DFT results

Formula & Symmetry & System & Method & Result \\
\hline
PdO$_2$F$_2$ & P$\bar{1}$ & at p = 2 GPa & evGW0@PBEsol & calculated minimum direct band gap 2.790 eV \\
LuNi$_5$ & P6/mmm & uniaxially strained by +2% along [0001] & PBEsol & density of states N(E) averaged over approximately E$_F$ ± 0.2 eV 1.063 states/eV per atom; spin polarization ratio near the Fermi energy -22.20 %; largest local spin magnetic moment μ$_{spin}$ 0.352 μB; elastic strain energy 4.566 meV per atom; tension-positive uniaxial stress 5.619 GPa \\